Calculated properties

With PBE, we obtain for rhombohedral GeTe ((10-10) plane strained biaxially by -2.4%, remaining dimensions unchanged) a softest optical mode frequency at q = 0 (negative if unstable) of 100.8 cm-1.

With PBEsol, we obtain for WMoN2 (P-6m2) (P-6m2 order with 25% unlike pairs) a mean density of states in a window of roughly ±0.4 eV centred on E_F of 0.562 states/eV per atom.

With r2SCAN+rVV10, we obtain for TiTa2W2Cr (C2/m) (+2.4% uniaxial strain along [100]) a mean density of states in a window of roughly ±0.2 eV centred on E_F of 0.397 states/eV per atom.

With PBE, we obtain for Sc2YAl3O9 (Cmmm) (at 4 GPa) an atomic volume of 9.8 Å3/atom.

With SevenNet-l3i5 (machine-learned potential), we obtain for ZnReS4 (P2/m) (at 12 GPa) (remark: doubtful: it relaxed to a cell whose proportions differ from the given one's by over 8%) an atomic volume of 15.3 Å3/atom.

With PET-OMat-S+D3(BJ) (machine-learned potential), we obtain for Mg3ZnO4 (Pm-3m) a Debye temperature Θ_D from the average sound velocity of 787.7 K.

With PBE, we obtain for La2Pd3IrSi4 (P4mm) (lattice parameters set to La2Pd3IrGe4 values) a mean density of states in a window of roughly ±0.2 eV centred on E_F of 0.579 states/eV per atom.

Calculations on CoNiSi4 (P4/mmm) (-2.25% uniaxial strain parallel to [100]) with PBE+D2 yield a mean density of states in a window of roughly ±0.2 eV centred on E_F of 0.199 states/eV per atom.